| Compound | Space group | Case | Method | Remark | Result | observed |
|---|---|---|---|---|---|---|
| tin platinum sulfide SnPtS4 | P2/m | at 4 GPa | PBE+D3(BJ) | - | theoretical lowest direct band-gap energy E_dir 0.441 eV | - |
| Cd6STe5 | Cm | - | PBE | - | theoretical lowest direct band-gap energy E_dir 0.434 eV | - |
| niobium molybdenum nitride NbMoN2 | P3m1 | - | PET-MAD-S 1.6 (machine-learned potential) | - | lowest zone-center optical phonon frequency (negative if imaginary) 99.79 cm⁻¹ | - |
| Mg3H4Se5 | P-3m1 | at 6 GPa | PBE+D3(BJ) | - | volume per atom 15.6 Å³/atom | - |
| intermetallic VMn2Hf | Fm-3m | - | PBEsol | - | total magnetic moment per atom 0.11 μ_B/atom | - |
| S2SeSn4Te | Pmmm | - | SevenNet-0 (machine-learned potential) | - | formation energy from the elements -0.34 eV per atom | - |
| scandium bismuth oxide Sc3BiO6 | R3 | uniaxial strain ∥ [0001]: +1.5% | GW (G0W0 from PBE) | - | theoretical band gap Eg 4.18 eV | - |
| cesium sodium indium fluoride Cs2NaInF6 | Fm-3m | - | PBEsol | - | theoretical band gap Eg 5.19 eV | - |
| TaGe | F-43m | - | PBEsol+SOC | - | volume per atom 24.3 Å³/atom | - |
| intermetallic Pt3IrAl4 | R3 | - | PET-OMat-S (machine-learned potential) | - | G_VRH 74.49 GPa; Young's modulus (Voigt–Reuss–Hill average) 197.7 GPa; second-order elastic constant C11 288.9 GPa; second-order elastic constant C12 140.8 GPa; second-order elastic constant C13 141.3 GPa; second-order elastic constant C33 286.5 GPa | - |
| O5SbTa | P2/m | (001) biaxial strain, ε = +0.8% | AM05 | - | volume per atom 14.2 Å³/atom | - |
| CsAsTe2 | P4/mbm | - | r2SCAN | - | density of states N(E) averaged over approximately EF ± 0.2 eV 0.655 states/eV per atom | - |
| WMoO6 | Imma | - | AM05 | doubtful: it includes the strain energy of another functional's geometry | formation energy from the elements -2.04 eV per atom | - |
| hafnium platinum germanide HfPtGe2 | Pmn21 | (001) biaxial strain, ε = +2% | PET-OMAD-S (machine-learned potential) | - | E_strained − E_unstrained 4.261 meV atom⁻¹; mean in-plane stress (negative in compression) 1.351 GPa | - |
| gallium bismuth oxide GaBiO4 | P3121 | - | SevenNet-0 (machine-learned potential) | - | formation energy from the elements -1.05 eV per atom | - |
| intermetallic RhCoPtAl3 | P4mm | - | PBEsol | - | density of states N(E) averaged over approximately EF ± 0.2 eV 0.448 states/eV per atom; spin polarization P close to the Fermi level 14.58 %; maximum site-projected spin moment 0.600 μ_B | - |
| β-SnF2 | P212121 | - | PBEsol | without LO-TO splitting | highest optical phonon frequency at Γ 414 cm⁻¹ | - |
| PtS2Se2Ti | P-3m1 | - | PBE | doubtful: it includes the strain energy of another functional's geometry | formation energy from the elements -0.81 eV per atom | - |
| yttrium nickel germanide YNi2Ge2 | I4/mmm | - | PBE | without LO-TO splitting | highest optical phonon frequency at Γ 253 cm⁻¹ | - |
| cubic O3PbTi | Pm-3m | initial space group: Pm-3m | PBE | - | lowest zone-center optical phonon frequency (negative if imaginary) -183.6 cm⁻¹; orientationally averaged electronic relative permittivity εr,∞ 8.545 | O3PbTi (P4mm): electronic permittivity 7 (300 K) |
| TiCoPdSn | F-43m | at 15 GPa | rev-vdW-DF2 | - | theoretical band gap Eg 0.00 eV | - |
| InGa3As4 | Cm | +1.6% biaxial strain in the (100) plane | PBE+D3(BJ) | - | volume per atom 25.4 Å³/atom | - |
| antiperovskite Ca3GeN | - | - | PBE | - | density of states N(E) averaged over approximately EF ± 0.2 eV 0.757 states/eV per atom; G_VRH 37.70 GPa; Young's modulus (Voigt–Reuss–Hill average) 92.25 GPa; second-order elastic constant C11 98.15 GPa; second-order elastic constant C12 34.31 GPa; second-order elastic constant C44 42.13 GPa | - |
| CGaGeV | R3m | - | PBEsol | - | formation energy from the elements 0.50 eV per atom | - |